Simulation summary

an O vacancy near the interface of orthorhombic HfO2(100) on amorphous Al2O3, 0.1 Å into the amorphous Al2O3 from interface 2, at a site bonded to 2 Al + 2 Hf by HSE06 (remark: one site in one model; a metastable level; a lower structure may be missing; this method missed its lab check) -> vertical +2→+1 CTL above the VBM of o-HfO2 5.90 eV, Franck-Condon shift in the final state of the +2 → +1 charge transition 1.50 eV, vertical +1→+2 CTL above the VBM of o-HfO2 2.59 eV, Franck-Condon shift in the final state of the +1 → +2 charge transition 1.81 eV, ΔQ = (Σ m_i ΔR_i²)^½ between charge states +2 and +1 3.5 amu^½ Å